{"formula": "amorphous In-Ga-Zn oxide (In:Ga:Zn = 2:3:1)", "case": "Ga atom (bonded to 5 O; 3.93 Å from the defect) (the higher in coupling of 2 such) at an O vacancy holding one H (charge +1; as H on metal; the missing O was bonded to 2 Ga and 1 Zn; nearest metals Ga at 1.7 Å, Ga at 1.7 Å, Zn at 2.6 Å, Ga at 3.5 Å and Zn at 3.5 Å)", "xc": "DFT (r2SCAN)", "remark": "such values missed their lab check; a learned potential made the glass; includes a lasting rearrangement of the glass", "C_Q (e²qQ/h) of ⁷¹Ga [MHz]": -7.5, "η (EFG)": 0.80}
{"formula": "amorphous ternary oxide containing indium and gallium in a mole ratio of 1 to 5", "case": "Ga atom (bonded to 4 O at 1.80 to 1.93 Å), defect-free, melt-quenched sample 4", "xc": "LAK on r2SCAN geometries", "remark": "such values missed their lab check; a learned potential made the glass", "C_Q (e²qQ/h) of ⁷¹Ga [MHz]": 33.6}
{"formula": "amorphous ternary oxide containing indium and gallium in a mole ratio of 1 to 2", "case": "Ga atom (bonded to 4 O; to 5 O without the defect; 3.36 Å from the defect) at an O vacancy (charge 0; the missing O was bonded to 3 Ga; nearest metals Ga at 1.5 Å, Ga at 1.6 Å, Ga at 2.6 Å, In at 3.1 Å and Ga at 3.4 Å)", "xc": "DFT (r2SCAN)", "remark": "such values missed their lab check; a learned potential made the glass", "C_Q (e²qQ/h) of ⁷¹Ga [MHz]": 14.8, "η (EFG)": 0.51}
{"formula": "amorphous Ga-Zn oxide (Ga:Zn = 5:1)", "case": "Ga atom (bonded to 4 O at 1.82 to 1.87 Å) (the lower in coupling of 2 such), defect-free, quenched sample 8", "xc": "LAK on r2SCAN geometries", "remark": "such values missed their lab check; a learned potential made the glass", "C_Q (e²qQ/h) of ⁷¹Ga [MHz]": -12.8}